Crystal & Space group & Case & Method & Remark & CBM effective mass [m_e] \\
\hline
InScZnO$_{4}$ & R3m & - & GGA-PBE & - & 0.27 \\
BaSr$_{4}$O$_{5}$ & Immm & - & GGA-PBE & doubtful & 0.50 \\
Mg2SiGeO6 & Cm & - & mBJ & - & 0.47 \\
CaMg$_{2}$I$_{6}$ & C2/m & - & PBE+D3 & doubtful & 1.37 \\
In$_{3}$Al$_{2}$P$_{3}$As$_{2}$ & Cm & - & GGA-PBE & - & 0.07 \\
Al$_{4}$AsP$_{3}$ & P-43m & - & AM05 & - & 0.30 \\
indium monosulfide & C2/m & 2D sheet, 1-layer slab & DFT-LDA & - & 0.36 \\
RbKSn$_{8}$P$_{6}$O$_{24}$ & R3 & - & r2SCAN meta-GGA & doubtful: the result may have an error that comes from the set-up or the analysis & 1.32 \\
InBN$_{2}$ & P3m1 & - & TPSS & - & 0.14 \\
Y$_{4}$HfZrSi$_{2}$O$_{14}$ & Cm & - & DFT-LDA & - & 0.49 \\
Zn$_{3}$SeTe$_{2}$ & P3m1 & - & GLLB-SC & - & 0.12 \\
Na4TeSeO6 & P3 & - & GGA-PBEsol & - & 1.16 \\
In$_{3}$Sb$_{3}$SeTe$_{2}$S$_{6}$ & Cm & - & PBE+D3 & doubtful: the gap is so narrow that the bands may be inverted & 0.26 \\
Na$_{4}$B$_{2}$O$_{5}$ & C2/c & - & GGA-PBE & - & 0.52 \\
Cs$_{2}$AgAuO$_{2}$ & Fmmm & - & GGA-PBE & - & 0.35 \\
B$_{4}$P$_{3}$N & Cm & - & GFN1-xTB (tight binding) & - & 0.63 \\